First-principles data

Within LAK on r²SCAN geometries, a Zn atom (bonded to 4 O; 3.28 Å from the defect) at an O vacancy holding one H (charge -1; as H on metal; the missing O was bonded to 2 Ga and 2 Zn; nearest metals Zn at 2.0 Å, Ga at 2.0 Å, Zn at 2.0 Å, Ga at 2.4 Å and Zn at 3.3 Å) in glassy InGaZnO₄ (remark: such values missed their lab check; a learned potential made the glass; metals trap two of the electrons, and in HSE06 such forms are almost never as stable as charge +1; the sign means little, as η is near 1) is found to have a C_Q (e²qQ/h) of ⁶⁷Zn of 24.2 MHz.

The initial uptake of (1,3-cyclohexadiene)(p-cymene)ruthenium with no inhibitor on natively oxidized Cu (modeled by Cu₂O(100), 5.6 μ-OH/nm²) vs amorphous SiO₂ (4.1 OH/nm²) (precursor pressure of 10 Pa) was studied in transition-state theory on HSE06-D3(BJ)//r²SCAN+rVV10 (no better than guessing on published processes) (remark: r2SCAN+rVV10 missed its lab check on sticking probabilities; first steps on ideal surfaces, not a film's selectivity; one patch of a glass that a learned potential made; the limits are for a further step that takes 1 s or no time; the slab has a lower form; this approach missed its lab check on selectivity; uptake on SiO2 may be too low; uptake on oxidised Cu may be too low), where its lower bound of log10 of the oxidized-Cu-to-SiO₂ uptake-rate ratio at 150 °C equals -16.3, its lower bound of log10 of the oxidized-Cu-to-SiO₂ uptake-rate ratio at 250 °C equals -15.8, its lower bound of log10 of the oxidized-Cu-to-SiO₂ uptake-rate ratio at 350 °C equals -14.5, its upper bound on log10(rox-Cu/r_SiO₂) at 150 °C equals 8.2, its upper bound on log10(rox-Cu/r_SiO₂) at 250 °C equals 0.4 and its upper bound on log10(rox-Cu/r_SiO₂) at 350 °C equals 2.4.